Crystal	Symmetry	Case	Method	Lattice parameter c [Å]	Density [g cm⁻³]	Mean nearest-neighbour distance [Å]	Minimum first-shell distance around Be [Å]	Longest center-to-vertex distance in the Be coordination polyhedron [Å]	Mean transverse normal strain [%]	experiment
BeSe	P4/nmm	-1% uniaxial strain along [100]	HSE06+D3	5.774	3.939	2.234	2.234	2.243	0.197	unstrained BeSe (sphalerite, F-43m): density = 4.315 g/cm³